A C atom (bonded to 3 F and C) of intact adsorbed CF3COOH on fluorinated monoclinic HfO2(-111), with 18.3 F per nm² (coverage 0.76 per nm²) was studied in PBEsol ΔSCF on r2SCAN+rVV10 geometries (remark: not checked against measurements; the surface is metastable, as it has a lower form; a bond of the surface opens), where its ΔE_B(C 1s) relative to C coordinated by 3 F and one C in CF3COOH gas equals -0.16 eV.
A C atom (in C3H9Al; bonded to 3 H and Al; C-Al 1.96 Å; one of 2 alike) of the adsorbed product of the step O-SiMe3* + Al2Me6 → O-Al2Me5* + SiMe4 (earlier: SiMe3(NMe2) binds at O-H and loses NMe2 as HNMe2) on (101) surface of α-cristobalite SiO2 with a single-silanol density of 4.9 nm⁻² (coverage 0.61 per nm²) was studied in HSE06 ΔSCF on r2SCAN+rVV10 geometries (remark: not checked against measurements; the product may have lower forms), where its core-level C 1s binding-energy shift (relative to C bonded to 3 H and Al in gaseous Al2Me6) equals -0.19 eV.
A C atom (bonded to 3 H and Si) of intact adsorbed SiMeCl3 on Ir(111) with a quarter monolayer of O adsorbed at fcc hollows in a (2×2) pattern (coverage 0.98 per nm²) was studied in PBEsol ΔSCF on r2SCAN+rVV10 geometries (remark: not checked against measurements; at best metastable, as a reacted form is lower), where its core-level C 1s binding-energy shift (relative to C bonded to 3 H and Si in gaseous SiMeCl3, after adding the adsorbate-free surface's work function) equals -0.85 eV.